{"compound": "BiCa2Cl", "space_group": "No. 166", "system": "element: Bi", "method": "r2SCAN", "main component V_zz of the bismuth EFG tensor [10²¹ V/m²]": 17.58, "Bi quadrupolar asymmetry parameter η_Q": 0.00, "absolute value of the ²⁰⁹Bi quadrupole coupling eQV_zz/h [MHz]": 179.4, "ν_NQR of the highest-frequency ²⁰⁹Bi line [MHz]": 29.9}
{"compound": "A15 Cr3Si", "method": "PBEsol", "mass density [g/cm^3]": 6.87, "N(E_F) [per eV per atom]": 0.65, "experiment": "density = 6.52 g/cm³ (A15, pycnometric)"}